| Compound | Symmetry | System | Functional | Remark | Result | experiment |
|---|---|---|---|---|---|---|
| Cs2AgInCl6 double perovskite | Fm-3m | Se substituting for Cl, 16.7% Se | DFT (PBEsol) | - | net spin magnetisation per cell 1 Bohr magnetons; maximum local spin moment 0.461 Bohr magnetons | - |
| SnSi5Ge6 | Pm | neutral Si vacancy (site 5 of 5), 24-atom cell, from the pure elements | DFT (PBE) | doubtful | E_f 2.02 eV | - |
| HfZrTiN₃ | Imm2 | neutral Hf vacancy (V_Hf), supercell size: 30 atoms | r2SCAN+SOC | - | density of states within about 0.4 eV of the Fermi energy 0.263 states/eV per atom | - |
| TaW | Cmmm | (010)-oriented surface, film thickness 4.6 Å | DFT (PBE) | - | surface energy per unit area 2.73 J/m2 | - |
| 3C-GaP | - | (110)-oriented surface, film thickness 15.4 Å | WC | - | electron affinity (EA) 4.28 eV | electron affinity = 3.45 eV (single crystal, (110) face, cleaved surface, approximate preliminary value, photoemission) |
| WVO₄ | Cmmm | (100)-oriented surface, film thickness 13.3 Å | RPBE | doubtful: it includes the strain energy of another functional's geometry | surface energy per unit area 0.67 J/m2 | - |
| PtSeTe | P3m1 | (11-20) surface, 7.8 Å film | DFT (PBEsol) | - | density of states within about 0.2 eV of the Fermi energy 0.666 states/eV per atom | - |
| LaYGeO₅ | Pc | neutral Ge vacancy (V_Ge) (site 1 of 2), 32-atom supercell, referenced to the pure elements | DFT (PBE) | - | E_f 8.76 eV | - |